Computed values

[r²SCAN] orthorhombic intermetallic V₂RhIr (Cmmm): first-neighbor distance r(V–Ir) = 2.53 Å, distance between nearest vanadium atoms = 2.58 Å, first-neighbor distance r(V–Rh) = 2.62 Å
[r²SCAN] NbMoIr2 (P4/mmm): first-neighbor distance r(Mo–Ir) = 2.78 Å, first-neighbor distance r(Nb–Ir) = 2.78 Å
[r²SCAN+rVV10] rhombohedral bismuth tin telluride (Bi₂Sn₃Te₆) (R3m): first-neighbor distance r(Sn–Te) = 2.97 Å, first-neighbor distance r(Bi–Te) = 3.07 Å
[r²SCAN] orthorhombic intermetallic Sc₂Ni₂Sn (Cmmm): distance between nearest nickel atoms = 2.43 Å, first-neighbor distance r(Ni–Sn) = 2.62 Å, first-neighbor distance r(Sc–Ni) = 2.67 Å
[r²SCAN] tetragonal Ca₂Cu₄GeSi₃ (P4̄m2): first-neighbor distance r(Cu–Si) = 2.36 Å, first-neighbor distance r(Cu–Ge) = 2.45 Å, first-neighbor distance r(Ca–Si) = 3.09 Å
[r²SCAN] monoclinic intermetallic Nb₆CoRu₅ (C2/m): first-neighbor distance r(Nb–Ru) = 2.67 Å, first-neighbor distance r(Nb–Co) = 2.68 Å
[r²SCAN] cubic MnTeSe (F4̄3m): first-neighbor distance r(Mn–Se) = 2.49 Å, first-neighbor distance r(Mn–Te) = 2.73 Å
[r²SCAN+rVV10] Sn4AsSeS2 (P2/m): first-neighbor distance r(Sn–S) = 2.86 Å, first-neighbor distance r(Sn–As) = 2.88 Å, first-neighbor distance r(Sn–Se) = 2.94 Å